Ba2Cu2Cd2Te5 (C2/m)
functional: DFT (PBEsol)
formation enthalpy: -0.76 eV atom⁻¹